Calculated properties

When tetragonal ScAgGe₂ (P4/nmm, #129) is calculated with PET-MAD-S 1.6 (machine-learned potential), the enthalpy of formation is -0.35 eV per atom.
We ran HSE06 hybrid DFT on tetragonal Ni₆CuAgGa₄ (I4/mmm, #139) and found that its enthalpy of formation is -0.26 eV per atom.
We ran r2SCAN meta-GGA on orthorhombic Ga₅NP₄ (Imm2, #44) and found that its enthalpy of formation is -0.44 eV per atom.
When monoclinic HfPtO₄ (C2/m, #12) is calculated with RPA@r²SCAN, the enthalpy of formation is -1.91 eV per atom.
When triclinic Na₄In₄As₃P (P1, #1) is calculated with PET-OMAD-S (machine-learned potential), the enthalpy of formation is -0.33 eV per atom.
When rhombohedral strontium subnitride (Sr₂N) (R3̄m, #166) is calculated with optB88-vdW (remark: doubtful: it includes the strain energy of another functional's geometry), the enthalpy of formation is -0.75 eV per atom.
When orthorhombic LaNi₄Pb (Cmmm, #65) is calculated with r2SCAN meta-GGA (remark: doubtful: it includes the strain energy of another functional's geometry), the enthalpy of formation is -0.19 eV per atom.
We ran PET-OMat-S (machine-learned potential) on orthorhombic Mg₄SSe₂Te (Aem2, #39) and found that its enthalpy of formation is -1.18 eV per atom.